formula, space group, system, theory, remark, result
rock-salt ScP, Fm-3m, at 4 GPa, rSCAN, -, mean density of states in a window of roughly ±0.2 eV centred on EF 0.109 states/eV per atom
hexagonal TiWN2, No. 187, "+2% biaxial strain in the (0001) plane, other dimensions held", rev-vdW-DF2, "doubtful: the average over energy may be far from the value at the Fermi level itself, and can even change the other way", mean density of states in a window of roughly ±0.2 eV centred on EF 0.484 states/eV per atom
PtNiSi2, Pmn21, +3.38% shear strain between [010] and [100], PBE, -, mean density of states in a window of roughly ±0.2 eV centred on EF 0.295 states/eV per atom; ΔE vs. the undeformed cell 3.876 meV/atom; shear stress component 2.637 GPa
trigonal VNbCN, No. 156, -, r2SCAN, -, mean density of states in a window of roughly ±0.2 eV centred on EF 0.508 states/eV per atom; mean Fermi velocity ⟨vF⟩ 3.629 10⁵ m/s
rhombohedral Pd3Cu3Sb2, No. 166, at 4 GPa, PBE, -, mean density of states in a window of roughly ±0.2 eV centred on EF 0.375 states/eV per atom
MoVS2Se2, P-6m2, -, LDA, -, mean density of states in a window of roughly ±0.2 eV centred on EF 0.569 states/eV per atom; maximum local spin moment 0.000 Bohr magnetons; spin polarisation in the vicinity of the Fermi level -29.19 %
orthorhombic nickel monogermanide, -, +1.5% biaxial strain in the (001) plane, r2SCAN, -, mean density of states in a window of roughly ±0.2 eV centred on EF 0.278 states/eV per atom
tetragonal MoAl2, No. 139, -, rVV10, -, mean density of states in a window of roughly ±0.2 eV centred on EF 0.944 states/eV per atom; mean Fermi velocity ⟨vF⟩ 3.089 10⁵ m/s
hcp elemental iron, -, "+1.5% biaxial strain in the (0001) plane, other dimensions held", PBEsol, -, mean density of states in a window of roughly ±0.2 eV centred on EF 1.247 states/eV per atom; mean Fermi velocity ⟨vF⟩ 3.626 10⁵ m/s; ΔE vs. the undeformed cell 10.11 meV/atom; average in-plane stress (tensile positive) 10.81 GPa
Si5C4Ge, R3m, -, LDA, -, mean density of states in a window of roughly ±0.2 eV centred on EF 0.189 states/eV per atom
cubic nickel monosilicide, No. 225, -, PBEsol, -, mean density of states in a window of roughly ±0.2 eV centred on EF 0.568 states/eV per atom; mean Fermi velocity ⟨vF⟩ 8.158 10⁵ m/s; total-energy difference E − E_Pmmn 511.5 meV/atom
rutile-type tellurium(IV) oxide, -, -, PBEsol, doubtful, mean density of states in a window of roughly ±0.2 eV centred on EF 0.051 states/eV per atom; total-energy difference E − E_P212121 193.3 meV/atom
tetragonal RhPtAl2, No. 123, -2.25% biaxial strain in the (001) plane, PBEsol, -, mean density of states in a window of roughly ±0.2 eV centred on EF 0.547 states/eV per atom; mean Fermi velocity ⟨vF⟩ 4.659 10⁵ m/s; ΔE vs. the undeformed cell 11.60 meV/atom; average in-plane stress (tensile positive) -0.993 GPa
hexagonal Pt2Ge, No. 194, -, PBE, -, mean density of states in a window of roughly ±0.2 eV centred on EF 0.532 states/eV per atom
NiAs-type zirconium monotelluride, No. 194, -, r2SCAN, -, mean density of states in a window of roughly ±0.2 eV centred on EF 0.402 states/eV per atom
FeNiB2, Amm2, +1.5% shear strain between [001] and [010], WC, -, mean density of states in a window of roughly ±0.2 eV centred on EF 0.448 states/eV per atom; mean Fermi velocity ⟨vF⟩ 3.056 10⁵ m/s; spin polarisation in the vicinity of the Fermi level 6.59 %; maximum local spin moment 0.947 Bohr magnetons